Q: What does r2SCAN meta-GGA give for ScAg5As in P4/mmm?
A: The V/N is 19.3 Å3/atom.

Q: What does r2SCAN meta-GGA give for AlB2-type TaB₂ in P6/mmm, No. 191 ((10-10) in-plane biaxial strain of +1.5%)?
A: The D(E) averaged from about 0.2 eV below to about 0.2 eV above EF is 0.340 states/eV per atom, the Fermi velocity averaged over the Fermi surface is 8.783 10⁵ m/s, the energy difference ΔE with respect to the unstrained lattice is 7.924 meV atom⁻¹ and the mean in-plane normal stress in the tension-positive convention is 9.068 GPa.

Task: estimate the HSE06+BSE result for rhombohedral CaBi₂TiO₆ in R3, No. 146.
Answer: exciton binding energy (lowest direct state) 0.557 eV, EX (lowest bright state) 3.732 eV and n(589 nm) with excitonic effects 2.594

Q: What does r2SCAN meta-GGA give for NaMnAsO4 in I-4?
A: The average electron effective mass is 0.43 m₀.

In experiments on unstrained VO2 (phase not stated), the band gap is 0.6 eV (insulating phase).
Task: estimate the PBEsol+DMFT result for paramontroseite VO₂ (ε_[001] = +2%, uniaxial).
Answer: theoretical band-gap energy 0.00 eV

Task: estimate the r²SCAN+D4 result for C2HgN2S2 in C2/m.
Answer: average electron effective mass 0.92 m₀

Q: What does r²SCAN+D3(BJ) give for triclinic C₁₄H₁₄Cl₂HgN₂O in P-1, No. 2 (remark: doubtful)?
A: The hole effective mass (harmonic mean over directions) is 2.671 m₀.

Q: What does LDA (VWN) give for cubic VCu₃ in Fm-3m, No. 225?
A: The D(E) averaged from about 0.2 eV below to about 0.2 eV above EF is 0.553 states/eV per atom and the Fermi velocity averaged over the Fermi surface is 2.757 10⁵ m/s.

Task: estimate the WC result for rhombohedral CsRb₂Ag₃BiSb in R3m, No. 160 (remark: doubtful: it includes the strain energy of another functional's geometry).
Answer: formation energy from the elements -0.29 eV/atom

Q: What does DFT (PBEsol) give for orthorhombic CoAu₃In₃Sn in Pmm2, No. 25 (magnetic moments reversed on every other (100) plane)?
A: The net spin moment is 0.00 μB/atom.

Task: estimate the r²SCAN+rVV10 result for hexagonal La₆CoSn₂ in P-62m, No. 189 ((0001) in-plane biaxial strain of +0.75%).
Answer: D(E) averaged from about 0.2 eV below to about 0.2 eV above EF 1.240 states/eV per atom, energy difference ΔE with respect to the unstrained lattice 0.844 meV atom⁻¹ and mean in-plane normal stress in the tension-positive convention 0.609 GPa

Task: estimate the MS-PBEl result for CsCuF4 in P4/mmm (remark: doubtful: it includes the strain energy of another functional's geometry).
Answer: formation energy from the elements -1.82 eV/atom